low-density amorphous InGaZnO₄ (4.75 g/cm³), O atom (bonded to 1 In, 1 Ga and 1 Zn at 1.82 to 2.03 Å), pristine, quenched model 7 | DFT-r2SCAN (remark: such values missed their lab check; a learned potential made the glass) | C_Q(¹⁷O) 6.25 MHz | quadrupolar asymmetry parameter η_Q 0.37